When BaIrRhP2 (I-4m2) is calculated with HSE12s, the density of states within about 0.4 eV of the Fermi level is 0.392 states/eV per atom.
When In2Te (P-3m1) is calculated with PBEsol (remark: doubtful), the density of states within about 0.4 eV of the Fermi level is 0.349 states/eV per atom.
We ran PBEsol on a neutral Au interstitial in Au5Cu3Sn8 (P3m1) (48-atom cell) and found that its density of states within about 0.4 eV of the Fermi level is 0.338 states/eV per atom.
We ran PBEsol on a neutral Au interstitial in Pd11Au4In9 (Cmmm) (48-atom cell) and found that its density of states within about 0.4 eV of the Fermi level is 0.350 states/eV per atom.
When TiW7 (Im-3m) is calculated with r²SCAN-L, the density of states within about 0.4 eV of the Fermi level is 0.458 states/eV per atom.
We ran r2SCAN on perovskite YTiO3 and found that its density of states within about 0.4 eV of the Fermi level is 0.195 states/eV per atom, its spin polarisation near the Fermi level is 98.58 % and its largest spin moment on one atom is 0.713 μB. In the lab, it shows an ordered moment of 0.77 μB (powder, for Ti, low temperature, neutron diffraction).
We ran HSE12 on FeAlGe (P42/mmc) and found that its density of states within about 0.4 eV of the Fermi level is 0.330 states/eV per atom, its shear modulus (Hill average) is 89.13 GPa, its Young's modulus (Hill average) is 226.5 GPa, its elastic constant C11 is 337.1 GPa, its elastic constant C12 is 42.00 GPa and its elastic constant C13 is 83.86 GPa.
We ran PBEsol on Co_{Cr} in CrGaAl2 (I4/mmm) (1 out of 8) and found that its density of states within about 0.4 eV of the Fermi level is 0.366 states/eV per atom, its spin polarisation near the Fermi level is 19.99 %, its net spin moment of the cell is 0.863 μB and its largest spin moment on one atom is 1.978 μB.
When a neutral Ir-on-In antisite in Ir7In (Fm-3m) (32-atom cell) is calculated with SG4, the density of states within about 0.4 eV of the Fermi level is 0.857 states/eV per atom.
When Zr_{La} (next to 4 Cu, 10 Ge and 1 Pt) in La2PtCuGe4 (C2) (1 out of 8) is calculated with r2SCAN, the density of states within about 0.4 eV of the Fermi level is 0.328 states/eV per atom.
We ran r2SCAN on Cd_{Mg} in MgRh3B (C2) (1 out of 6) and found that its density of states within about 0.4 eV of the Fermi level is 0.638 states/eV per atom.
When neutral V_{In} (site 2 of 3) in CaAg6In6 (C2/m) (26-site supercell) is calculated with r2SCAN, the density of states within about 0.4 eV of the Fermi level is 0.344 states/eV per atom.